formula & case & method & remark & result \\
\hline
a free-standing (101) film of 5 cation layers cut from tetragonal (P42/nmc) HfO2 & indexed on a 3.6 × 3.6 × 5.2 Å cell, with 4 × (O replaced by NH) on each face per 45 Å² cell & r2SCAN+rVV10 & not checked against measurements; it may have no barrier to the lower form; only metastable & Δd_1,2/d_bulk (cation layers counted from the surface, average of both surfaces) -1.3 %; Δd_2,3/d_bulk (cation layers counted from the surface, average of both surfaces) -0.3 % \\
bare Mo(110) & reaction HfCl4 → HfCl3* + Cl* at a full inhibitor layer of ethanol (bound by EtOH → C2H5O* + ½ H2; 5.9 per nm²), less one molecule per cell,, 1.54 nm² cell, gas at 10 Pa & transition-state theory on r2SCAN+rVV10 & not checked against measurements; from a constrained structure, not a true saddle; its electronic state is in doubt; the inhibitors move aside, over an unknown barrier; the reference layer relaxed to a lower form; the top may be a constrained point on the way into the layer; with estimated vibrations & log10 of the prefactor of the reaction from the adsorbed state in s⁻¹ at 250 °C 12.8; log10(k/s⁻¹) from the adsorbed state at 250 °C 7.7 \\
reaction cyclo[C(CH2)CCCHCH]* → CH2C(C)CHCHC* on Sc/Si-terminated ScSi(010) (axes c < a < b) & - & harmonic transition-state theory on optB88-vdW//rev-vdW-DF2 & the same calculation in rev-vdW-DF2 missed its lab check on barriers & log10 of the forward rate constant in s⁻¹ at 200 °C 3.2; log10 of the forward rate constant in s⁻¹ at 300 °C 5.0; log10 of the forward rate constant in s⁻¹ at 400 °C 6.3; log10 kb(300 °C) in s⁻¹, backward reaction 8.8 \\
polar orthorhombic Hf0.75Zr0.25O2 (space group 29) with cation-site Sr at 3.12% and compensating O vacancies on 1.56% of the O sublattice & unstressed, disorder represented by a single Hf23Zr8SrO63 quasirandom cell & DFT-HSE06 & not checked against measurements & B_VRH 207 GPa; shear modulus (Voigt–Reuss–Hill average) 108 GPa \\